Simulation summary

1. bromellite (BeO), K<sub>i</sub>: DD-RSH-CAM (remark: this charge state isn't settled) distance from the K atom to its nearest neighbour, O (charge -1) 2.10 Å